Calculated properties

## dangling bond on a silicon atom with two Si and one O nearest neighbors, in the vicinity of the SiO<sub>2</sub>/Si(001) interface, 1.2 Å into the Si from interface 1, total charge 0, reaction: Si• + HF → Si-F + H
LC-ωPBE results
remark: one path at one site in one model; the released atom ends up bonded, not free; not checked against measurements
forward barrier: 1.14 eV
reverse barrier: 2.14 eV
reaction energy (final less initial state): -1.00 eV

## O-vacancy defect near the interface of an amorphous HfO<sub>2</sub> film on amorphous In<sub>3</sub>GaZn<sub>2</sub>O<sub>8</sub>, 1.2 Å into the amorphous HfO2 from interface 2, total charge +1, reaction: H in the O vacancy → the vacancy + H on a nearby anion
HISS results
remark: one path at one site in one model; not checked against measurements
forward barrier: 1.97 eV

## an O vacancy near the interface of amorphous Al2O3 on amorphous InGa3Zn2O8, 0.3 Å into the amorphous InGa3Zn2O8 from interface 1, total charge 0, reaction: the O vacancy + H2 → 2 H on its cations
HSE06 results
remark: one path at one site in one model; not checked against measurements
forward barrier: 1.40 eV

## regular Si-O bond near the interface of SiO2 on Si0.75Ge0.25(001) strained to Si, 0.6 Å into the Si0.75Ge0.25 from interface 1, total charge 0, reaction: Si-O + H2 → Si-H + H-O
HSE06 results
remark: one path at one site in one model; the reactants have a lower arrangement; not checked against measurements
forward barrier: 2.26 eV
reaction energy (final less initial state): 1.58 eV

## carbon dangling bond (C on a top-layer Si site, with three C neighbors) near the interface between SiO<sub>2</sub> and the polar faces of 4H-SiC (model 4), 0.9 Å into the 4H-SiC from interface 1, the Si face, (0001), of 4H-SiC against SiO2, total charge 0, reaction: C• + HCl → C-Cl + H
r2SCAN results
remark: one path at one site in one model; not checked against measurements
forward barrier: 1.37 eV
reverse barrier: 0.07 eV
reaction energy (final less initial state): 1.30 eV

## O-vacancy defect near the interface of an amorphous HfO<sub>2</sub> film on amorphous In<sub>2</sub>O<sub>3</sub>, 1.3 Å into the amorphous In2O3 from interface 1, total charge +2, reaction: H in the O vacancy + H on a nearby anion → the vacancy + H2
HISS results
remark: one path at one site in one model; the reactants have a lower arrangement; not checked against measurements
forward barrier: 0.67 eV
reaction energy (final less initial state): 0.33 eV

## Ga dangling bond (back-bonds to two As and one O) near Al<sub>2</sub>O<sub>3</sub> on In<sub>0.5</sub>Ga<sub>0.5</sub>As(001) with a cation-terminated surface, 0.5 Å into the In0.5Ga0.5As from interface 1, the upper cation-terminated (001) face of In0.5Ga0.5As against Al2O3, total charge +1, reaction: Ga-H + H on an anion → bare Ga + H2
HISS results
remark: one path at one site in one model; not checked against measurements
forward barrier: 0.91 eV
reverse barrier: 0.16 eV
reaction energy (final less initial state): 0.75 eV

## near-interface N dangling bond with two Si back bonds for Si<sub>3</sub>N<sub>4</sub> on polar-oriented GaN, 2.4 Å into the amorphous Si3N4 from interface 2, the N face, (000-1), of GaN against Si3N4, total charge 0, reaction: N-H + H′2 → N-H′ + HH′
r²SCAN+rVV10 results
remark: one path at one site in one model; an end point may not be fully relaxed; more than one step, with one saddle converged; the path dips below its start; not checked against measurements
forward barrier: 1.16 eV

## O vacancy near the interface of m-HfO<sub>2</sub>(001) on a-SiO<sub>2</sub>, 0.2 Å into the monoclinic HfO2 from interface 1, total charge +1, reaction: H in the O vacancy → the vacancy + H on a nearby anion
HISS results
remark: one path at one site in one model; a route with other bond changes is lower; an end point may not be fully relaxed; the path dips below its start; not checked against measurements
forward barrier: 2.41 eV

## O-vacancy defect near the interface of an amorphous Al<sub>2</sub>O<sub>3</sub> film on amorphous InGaZnO<sub>4</sub>, 2.0 Å into the amorphous Al2O3 from interface 1, total charge +2, reaction: H in the O vacancy + H on a nearby anion → the vacancy + H2
HSE06 results
remark: one path at one site in one model; not checked against measurements
forward barrier: 1.55 eV
reverse barrier: 0.42 eV
reaction energy (final less initial state): 1.13 eV

## non-defect Hf-O bond near the interface of a-InGa<sub>3</sub>Zn<sub>2</sub>O<sub>8</sub> covered by a-HfO<sub>2</sub>, 3.0 Å into the amorphous HfO2 from interface 1, total charge 0, reaction: among the atoms of Hf-O + HF, a step that breaks O-Hf, O-H, O-Hf, O-Hf, Hf-O, Hf-O and Hf-F and forms Zn-O, O-Hf, O-Hf, O-Hf, O-Hf, O-Hf, O-H, Hf-F, Hf-O, Hf-F and Hf-O
r2SCAN results
remark: one path at one site in one model; a more direct path may be much lower; may include a change elsewhere in the stack; more than one step, with one saddle converged; not checked against measurements
forward barrier: 1.07 eV
reverse barrier: 1.01 eV

## O-vacancy defect near the interface of an amorphous SiO<sub>2</sub> film on amorphous InGaZnO<sub>4</sub> (model #2), 6.6 Å into the amorphous InGaZnO4 from interface 1, total charge +1, reaction: H in the O vacancy → the vacancy + H on a nearby anion
HISS results
remark: one path at one site in one model; not checked against measurements
forward barrier: 1.67 eV

## regular Si-O bond near the interface of SiO2 on Si0.5Ge0.5(001) strained to Si, 0.6 Å into the Si0.5Ge0.5 from interface 1, total charge 0, reaction: Si-O + H2 → Si-H + H-O
r2SCAN results
remark: one path at one site in one model; the reactants have a lower arrangement; not checked against measurements
forward barrier: 2.33 eV
reaction energy (final less initial state): 1.66 eV

## regular Al-O bond near the interface of Al2O3 on Al0.25Ga0.75N(0001), 1.6 Å into the amorphous Al2O3 from interface 1, the Ga face, (0001), of Al0.25Ga0.75N against Al2O3, total charge 0, reaction: among the atoms of Al-O + HF, a step that breaks O-Al, Al-F, O-H and Al-F and forms O-H, O-Al, Al-F and Al-F
RPBE results
remark: one path at one site in one model; a more direct path may be much lower; not checked against measurements
forward barrier: 2.45 eV
reverse barrier: 0.20 eV

## a regular O atom near the interface of amorphous Al2O3 on amorphous In3GaZn2O8, 2.1 Å into the amorphous Al2O3 from interface 2, total charge +1, reaction: O-H → H on another O, sought towards the channel's middle
r2SCAN results
remark: one path at one site in one model; not checked against measurements
forward barrier: 0.79 eV
reverse barrier: 0.28 eV
reaction energy (final less initial state): 0.51 eV

## O vacancy near an interface of the HfO<sub>2</sub>/SiO<sub>2</sub>/Si(110) stack, 0.5 Å into the amorphous SiO2 from interface 1, the upper (110) face of Si against SiO2, total charge 0, reaction: Si-Si + H2 → Si-H + H-Si
r²SCAN+rVV10 results
remark: one path at one site in one model; not checked against measurements
forward barrier: 1.17 eV
reverse barrier: 1.89 eV
reaction energy (final less initial state): -0.71 eV

## regular Si-O bond near the interface of orthorhombic Hf0.5Zr0.5O2(100) on amorphous SiO2, 0.6 Å into the amorphous SiO2 from interface 1, total charge 0, reaction: among the atoms of Si-O + HF, a step that breaks Hf-O, Hf-O, Si-O, Si-F and O-H and forms Hf-O, Hf-O, Si-F, Si-O and O-H
HISS results
remark: one path at one site in one model; a more direct path may be much lower; may include a change elsewhere in the stack; more than one step, with one saddle converged; not checked against measurements
forward barrier: 2.27 eV
reverse barrier: 0.19 eV

## N vacancy near the interface of a Si<sub>3</sub>N<sub>4</sub> layer on the polar faces of Al<sub>0.25</sub>Ga<sub>0.75</sub>N, 1.4 Å into the Al0.25Ga0.75N from interface 1, the metal face, (0001), of Al0.25Ga0.75N against Si3N4, total charge +2, reaction: H in the N vacancy → the vacancy + H on a nearby anion
r2SCAN results
remark: one path at one site in one model; not checked against measurements
forward barrier: 2.25 eV

## a Si dangling bond (backed by two Ge and one O) near the interface of HfO2/SiO2 on Si0.75Ge0.25(001) strained to Si, 0.4 Å into the Si0.75Ge0.25 from interface 4, the lower (001) face of Si0.75Ge0.25 against SiO2, total charge 0, reaction: among the atoms of Si• + H2S, a step that breaks Hf-S and forms Si-S and Hf-H
r2SCAN results
remark: one path at one site in one model; a more direct path may be much lower; not checked against measurements
forward barrier: 0.60 eV
reverse barrier: 0.18 eV

## silicon dangling bond with two N neighbors and one O neighbor, near the interface between Si(001) and Si<sub>4</sub>O<sub>5</sub>N<sub>2</sub>, 4.1 Å into the amorphous Si4O5N2 from interface 1, total charge 0, reaction: Si-H → bare Si + H on a nearby anion
HISS results
remark: one path at one site in one model; an end point may not be fully relaxed; more than one step, with one saddle converged; the path dips below its start; not checked against measurements
forward barrier: 2.00 eV

## V_O near the a-Al<sub>2</sub>O<sub>3</sub>/bixbyite-In<sub>2</sub>O<sub>3</sub>(001) interface, 1.9 Å into the amorphous Al2O3 from interface 1, total charge +2, reaction: H in the O vacancy + H on a nearby anion → the vacancy + H2
HISS results
remark: one path at one site in one model; not checked against measurements
forward barrier: 1.88 eV
reverse barrier: 0.71 eV
reaction energy (final less initial state): 1.17 eV

## Ga dangling bond with two As and one O back-bond near the Al<sub>2</sub>O<sub>3</sub>/Ga-terminated GaAs(001) interface, 0.8 Å into the GaAs from interface 1, the upper cation-terminated (001) face of GaAs against Al2O3, total charge 0, reaction: Ga• + HF → Ga-F + H
HISS results
remark: one path at one site in one model; the released atom ends up bonded, not free; an end point may not be fully relaxed; not checked against measurements
forward barrier: 0.05 eV
reverse barrier: 1.15 eV
reaction energy (final less initial state): -1.10 eV

## V_O near the GeO<sub>2</sub>/Ge(001) interface, 0.6 Å into the amorphous GeO2 from interface 1, total charge 0, reaction: Ge-Ge + H2 → Ge-H + H-Ge
HISS results
remark: one path at one site in one model; the bonds that change differ from those named; may include a change elsewhere in the stack; not checked against measurements
forward barrier: 1.30 eV
reverse barrier: 2.23 eV
reaction energy (final less initial state): -0.93 eV

## O-vacancy defect near the interface of an amorphous Al<sub>2</sub>O<sub>3</sub> film on amorphous SiO<sub>2</sub>, 0.9 Å into the amorphous SiO2 from interface 1, total charge 0, reaction: Si-Si + H2 → Si-H + H-Si
HSE06 results
remark: one path at one site in one model; not checked against measurements
forward barrier: 2.69 eV
reverse barrier: 1.83 eV
reaction energy (final less initial state): 0.86 eV